DFT results

Q: What does optB88-vdW//rev-vdW-DF2 give for the reaction Mo((CH3)3CN)(N(CH3)2)* → Mo(N(CH3)2)* + (CH3)3CN* on Si-terminated Mo5Si3(110) (remark: this method puts whole depositions too far uphill; a ligand is bound by another atom than usual)?
A: The energy of reaction with all species adsorbed separately is -0.06 eV.

Q: What does rev-vdW-DF2 give for the decomposition of chemisorbed or physisorbed AlH(CH3)I to surface-bound Al(CH3)I and H on Al/Sc-terminated Al3Sc(111) (remark: this method puts whole depositions too far uphill)?
A: The energy of reaction with all species adsorbed separately is -0.34 eV.

Task: estimate the HSE06-D3(BJ)//r²SCAN+rVV10 result for the reaction O-H* + BuCN → O-(BuCN·H)* (BuCN = pentanenitrile) on amorphous SiO2 with a methylated surface, used as a model of SiOCH, having 2.8 Si-CH3 and 1.4 OH per square nanometer (simulation cell cross-section 1.45 nm²) (remark: not checked against measurements; one patch of a glass that a learned potential made; the slab may have a lower form).
Answer: reaction energy from the separated reactants to the adsorbed products, with the surface annealed -0.83 eV

Task: estimate the optB88-vdW//rev-vdW-DF2 result for the reaction Ir(acac)(CO)2* + O* → Ir(CO)2* + CH3C(O)2CHC(CH3)O* on Ir(111) (acac: acetylacetonate) (remark: this method puts whole depositions too far uphill).
Answer: energy of reaction with all species adsorbed separately 0.56 eV

Q: What does rev-vdW-DF2 give for the reaction Ir(acac)(CO)2* → Ir(CH3C(O)CHC(CH2)O)(CO)2* + H* on Al/Ir-terminated IrAl(110) (acac: acetylacetonate) (remark: this method puts whole depositions too far uphill)?
A: The energy of reaction with all species adsorbed separately is -0.55 eV.

Q: What does optB88-vdW//rev-vdW-DF2 give for CH3C(CH)O_ads → CH2C(CH)O_ads + H_ads on silicon-terminated NiSi2(111) (remark: not checked against measurements)?
A: The energy of reaction with all species adsorbed separately is 0.64 eV.

Task: estimate the ωB97M-V//r²SCAN+rVV10 result for the etch step HCl(g) → Cl (on 2 Hf) + H (on 1 O) (HCl splitting its H-Cl bond, starting over Hf and O) on uncovered monoclinic HfO2 (001) (1.06 nm^2 surface supercell) (remark: not checked against measurements; the surface is metastable, as it has a lower form).
Answer: reaction energy ΔEr from the isolated reactants to the product -2.34 eV

Task: estimate the rev-vdW-DF2 result for the elementary step CNH* + * → CN* + H* on θ-CuAl2(001) with Al termination (remark: not checked against measurements; the surface itself rearranges).
Answer: energy of reaction with all species adsorbed separately 0.15 eV

Task: estimate the rev-vdW-DF2 result for the reaction Ru(PhEt)(chd)* + O* → Ru(PhEt)* + cyclo[CH(O)CH2CH2CHCHCH]* on Ru(0001) (PhEt: ethylbenzene, chd: 1,3-cyclohexadiene) (remark: this method puts whole depositions too far uphill).
Answer: energy of reaction with all species adsorbed separately -1.38 eV

Task: estimate the rev-vdW-DF2 result for MoONCl3* decomposition to MoONCl2* + Cl* over Mo/N-terminated β-Mo2N(001) (remark: this method puts whole depositions too far uphill).
Answer: energy of reaction with all species adsorbed separately -1.40 eV

Q: What does optB88-vdW//rev-vdW-DF2 give for CH3C(O)CHCCH* → CH3CCHCCH* + O* on Mo(321) (remark: not checked against measurements)?
A: The energy of reaction with all species adsorbed separately is -1.40 eV.

Task: estimate the r²SCAN+rVV10 result for the reaction Br* + H* → HBr(g) (recombinative desorption) at neighbouring atoms of two dimers in one row (Ge-Br and Ge-H) on Ge(001)-(2×1) with no spectator adsorbates around the reaction site (periodic surface cell, 2.56 nm²) (remark: not checked against measurements).
Answer: ΔE_rxn (separated products) 1.97 eV

Q: What does r²SCAN+rVV10 give for the reaction La-O + H2O → La-OH + H-O of one molecule with one La-O bond in amorphous-phase La2Si2O7 (one bond chosen for a low-lying TS, d(La–O) = 2.16 Å, ∠La–O–La = 127° and 138° from this bond, 6 O on the attacked La, 3 La on the leaving O) (remark: this method missed its lab check on reaction energies; a learned potential made the glass; other bonds change too; the search is unsure in glasses with a metal; the attacked bond doesn't fully break)?
A: The ΔE_rxn (vs. free molecule + empty glass, negative = favourable) is -1.07 eV.

Task: estimate the r²SCAN+rVV10 result for the reaction thiophene → C4H4S* (with its ring open) on clean TiN(100) surface (simulation cell cross-section 1.16 nm²) (remark: not checked against measurements).
Answer: final-state energy with products adsorbed, relative to reactants at infinite separation -0.92 eV

Task: estimate the rev-vdW-DF2 result for the reaction CH3NHCH2* → CH3NHCH* + H* on Rh(111) (remark: not checked against measurements).
Answer: energy of reaction with all species adsorbed separately -0.15 eV

Q: What does rev-vdW-DF2 give for the reaction Al(acac)(CH3)* → Al(CH3)* + acac* on Al-terminated RuAl(100) (acac: acetylacetonate) (remark: this method puts whole depositions too far uphill)?
A: The energy of reaction with all species adsorbed separately is 1.98 eV.

Q: What does rev-vdW-DF2//r²SCAN+rVV10 give for the etch step (*Ge)2GeH2 + H(g) → (*Ge)GeH3 + *Ge• (H• breaking the Ge-Ge back bond; once the site has reacted with 1 H2) on Si0.5Ge0.5(100)-2×1 capped with one H per dimer atom (1.22 nm^2 surface supercell) (remark: not checked against measurements; one random arrangement of the alloy)?
A: The reaction energy ΔEr from the isolated reactants to the product is -1.22 eV.

Q: What does RPBE//rev-vdW-DF2 give for the reaction Al(CH3)F2* → Al(CH3)F* + F* on Al/Ni-terminated NiAl(110) (remark: this method puts whole depositions too far uphill)?
A: The energy of reaction with all species adsorbed separately is 0.63 eV.

Q: What does HSE06-D3(BJ)//r²SCAN+rVV10 give for the reaction Si-H* + SiH4 → Si-SiH3* + H2 on H/Si(110) (1 H on each first-layer Si) (simulation cell cross-section 1.25 nm²) (remark: not checked against measurements)?
A: The final-state energy with products adsorbed, relative to reactants at infinite separation is -0.25 eV, the ΔE_rxn (separated reactants → separated products) is -0.19 eV and the ΔE_des (gaseous product) is 0.06 eV.

Task: estimate the r²SCAN+rVV10//rev-vdW-DF2 result for TaI2_ads → TaI_ads + I_ads on aluminum-terminated Al3Ta(110) (remark: this method puts whole depositions too far uphill).
Answer: energy of reaction with all species adsorbed separately 0.57 eV

Task: estimate the ωB97M-V//r²SCAN+rVV10 result for the reaction [C6H6N]* + GaMe3 → Me* + [C6H6N]GaMe2 (GaMe3 = trimethylgallium) at a full inhibitor layer of aniline (bound by aniline + OH* → C6H6N* + H2O; 4.5 per nm²), less one molecule per cell, on amorphous Al2O3 with 7.2 OH per 100 Å² of surface (simulation cell cross-section 1.11 nm²) (remark: not checked against measurements; one patch of a glass that a learned potential made; the slab has a lower form).
Answer: final-state energy with products adsorbed, relative to reactants at infinite separation 0.23 eV and ΔE_rxn (separated reactants → separated products) 0.80 eV

Task: estimate the rev-vdW-DF2 on r²SCAN+rVV10 geometries result for the reaction Al-O + H2O → Al-OH + H-O of one molecule with one Al-O bond in amorphous HfAl2O5 (lowest found in a search over such bonds) (remark: the same calculation in r2SCAN+rVV10 missed its lab check on reaction energies; a learned potential made the glass; the search is unsure in glasses with a metal; the attacked bond doesn't fully break).
Answer: ΔE_rxn (vs. free molecule + empty glass, negative = favourable) -0.58 eV

Task: estimate the RPBE//rev-vdW-DF2 result for SiHN(CH3)2_ads → SiN(CH3)2_ads + H_ads on silicon-terminated NbSi2(10-12) (remark: not checked against measurements).
Answer: energy of reaction with all species adsorbed separately -0.58 eV

Q: What does r²SCAN+rVV10//rev-vdW-DF2 give for the elementary step Al(C2H5)2* + TiI4* → Al(C2H5)2I* + TiI3* on Al-terminated Al3Ti(110) (remark: this method puts whole depositions too far uphill; may include the slab's own magnetism)?
A: The energy of reaction with all species adsorbed separately is 0.10 eV.